We ran DFT-HSE06 on the (001) surface of rubidium perrhenate (RbReO4) in I41/a, tetragonal (9.7 Å slab) and found that its mean nearest-neighbor separation is 1.928 Å, its slab thickness between the outermost nuclei is 8.506 Å and its minimum nearest-neighbour distance is 1.713 Å.